First-principles data

With r²SCAN, we obtain for an O atom (bonded to 2 Ga and 1 Zn; 3.11 Å from the defect) at an O vacancy holding one H (charge +1; as H on metal; the missing O was bonded to 1 Ga and 2 Zn; nearest metals Ga at 1.6 Å, Zn at 2.0 Å, Zn at 2.1 Å, Zn at 3.4 Å and Ga at 3.6 Å) in amorphous InGaZnO4 of low density (5.24 g/cm³) (remark: not checked against measurements; a learned potential made the glass; without the cell's charged background, about 0.2 eV higher per unit of positive charge; with the core hole its sign may differ) an O 1s binding energy shift in the initial-state approximation, relative to the O mean in the pristine film of -0.20 eV and an initial-state chemical shift of the O 1s XPS binding energy from the same atom's defect-free value of 0.02 eV. Calculations on an O atom (bonded to 3 In and 1 Zn; 2.79 Å from the defect) at interstitial H (charge -1; as H on metal; nearest metals In at 1.8 Å, Zn at 1.9 Å, Zn at 1.9 Å, Zn at 2.3 Å and Ga at 3.2 Å) in amorphous mixed oxide of indium, gallium and zinc in the atomic proportions 2:1:1 with r²SCAN (remark: not checked against measurements; a learned potential made the glass; usually not the lowest form at this charge; without the cell's charged background, about 0.2 eV higher per unit of positive charge; with the core hole its sign may differ) yield an O 1s binding energy shift in the initial-state approximation, relative to the O mean in the pristine film of -0.42 eV and an initial-state chemical shift of the O 1s XPS binding energy from the same atom's defect-free value of -0.17 eV. Calculations on an O atom (bonded to 2 In and 2 Zn; 2.90 Å from the defect) at an O vacancy (charge +2; the missing O was bonded to 2 In and 2 Zn; nearest metals In at 1.6 Å, Zn at 2.8 Å, In at 2.8 Å, Zn at 3.2 Å and Zn at 3.2 Å) in amorphous In-Zn-O with In:Zn = 1:3 with r²SCAN (remark: not checked against measurements; a learned potential made the glass; includes a lasting rearrangement of the glass; without the cell's charged background, about 0.2 eV higher per unit of positive charge; with the core hole its sign may differ) yield an O 1s binding energy shift in the initial-state approximation, relative to the O mean in the pristine film of 0.33 eV and an initial-state chemical shift of the O 1s XPS binding energy from the same atom's defect-free value of 0.29 eV. With r²SCAN, we obtain for an O atom (bonded to 1 In and 3 Zn; 2.80 Å from the defect) at an O vacancy holding two H (charge 0; as two H on metals; the missing O was bonded to 1 In and 3 Zn; nearest metals Zn at 1.9 Å, Zn at 1.9 Å, In at 2.1 Å, Zn at 2.2 Å and In at 3.6 Å) in amorphous mixed oxide of indium, gallium and zinc in the atomic proportions 5:1:6 (remark: not checked against measurements; a learned potential made the glass; with the core hole its sign may differ) an O 1s binding energy shift in the initial-state approximation, relative to the O mean in the pristine film of 0.38 eV and an initial-state chemical shift of the O 1s XPS binding energy from the same atom's defect-free value of 0.06 eV. Calculations on an O atom (bonded to 1 In and 2 Ga; 3.04 Å from the defect) at interstitial H (charge -1; as H on metal; nearest metals Zn at 1.6 Å, In at 2.1 Å, Ga at 2.4 Å, Ga at 3.1 Å and Ga at 3.2 Å) in amorphous mixed oxide of indium, gallium and zinc in the atomic proportions 1:3:2 with r²SCAN (remark: not checked against measurements; a learned potential made the glass; usually not the lowest form at this charge; includes a lasting rearrangement of the glass; without the cell's charged background, about 0.2 eV higher per unit of positive charge; with the core hole its sign may differ) yield an O 1s binding energy shift in the initial-state approximation, relative to the O mean in the pristine film of 0.17 eV and an initial-state chemical shift of the O 1s XPS binding energy from the same atom's defect-free value of 0.16 eV. With r²SCAN, we obtain for an O atom (bonded to 1 In and 3 Zn; 3.39 Å from the defect) at an O vacancy (charge 0; the missing O was bonded to 1 Ga and 3 Zn; nearest metals Ga at 1.4 Å, Zn at 1.7 Å, Zn at 2.0 Å, Zn at 2.2 Å and In at 2.9 Å) in amorphous mixed oxide of indium, gallium and zinc in the atomic proportions 1:1:2 (remark: not checked against measurements; a learned potential made the glass; with the core hole its sign may differ) an O 1s binding energy shift in the initial-state approximation, relative to the O mean in the pristine film of -0.21 eV and an initial-state chemical shift of the O 1s XPS binding energy from the same atom's defect-free value of -0.12 eV. With r²SCAN, we obtain for an O atom (bonded to 2 In and 1 Ga; 3.06 Å from the defect) at interstitial H (charge -1; as a hydroxyl; nearest metals Zn at 2.6 Å, Ga at 2.6 Å, In at 2.8 Å, Ga at 2.9 Å and Zn at 3.3 Å) in amorphous mixed oxide of indium, gallium and zinc in the atomic proportions 3:2:1 (remark: not checked against measurements; a learned potential made the glass; metals trap two of the electrons, and in HSE06 such forms are almost never as stable as charge +1; includes a lasting rearrangement of the glass; without the cell's charged background, about 0.2 eV higher per unit of positive charge; with the core hole its sign may differ) an O 1s binding energy shift in the initial-state approximation, relative to the O mean in the pristine film of -0.55 eV and an initial-state chemical shift of the O 1s XPS binding energy from the same atom's defect-free value of -0.21 eV. With r²SCAN, we obtain for an O atom (bonded to 3 In; to 4 In without the defect; 1.56 Å from the defect) at interstitial H (charge -1; as a hydroxyl; nearest metals In at 2.4 Å, In at 2.5 Å, In at 2.6 Å, In at 2.8 Å and In at 3.1 Å) in amorphous form of In2O3 (remark: not checked against measurements; a learned potential made the glass; the structure isn't a minimum in HSE06; metals trap two of the electrons, and in HSE06 such forms are almost never as stable as charge +1; includes a lasting rearrangement of the glass; without the cell's charged background, about 0.2 eV higher per unit of positive charge; with the core hole its sign may differ) an O 1s binding energy shift in the initial-state approximation, relative to the O mean in the pristine film of 0.03 eV and an initial-state chemical shift of the O 1s XPS binding energy from the same atom's defect-free value of 0.07 eV.